DFT results

PBEsol0 run on Al2GaIn2N6Sc (Cm, monoclinic) (remark: doubtful: it includes the strain energy of another functional's geometry) finished: formation energy referenced to the Cm phases of ScGa3Al2N6 and ScIn3Al2N6 = 1.396 meV per atom